Simulation summary

Q: What does sX-LDA give for neutral antisite Te on the Zn sublattice (next to 2 S, 1 Se and 1 Te) in Zn5SSe3Te (P1, triclinic) (30 atoms/cell)?
A: The computed widest gap in the density of states around E_F is 0.960 eV and the computed gap between the highest occupied and lowest unoccupied levels is 0.960 eV.

Task: estimate the HSE06 hybrid DFT result for the SrCu2Si2 (100) surface (I4/mmm, tetragonal) (8.3 Å slab) (remark: doubtful: it includes the strain energy of another functional's geometry).
Answer: surface energy σ 1.13 J/m2

Task: estimate the optB88-vdW result for the Y2Pt6Al (001) surface (C2/m, monoclinic) (18.0 Å slab).
Answer: work function 5.09 eV

Task: estimate the r2SCAN+SOC result for the (11-20) surface of InSnBi (P3m1) (6.8 Å film).
Answer: computed energy gap 0.00 eV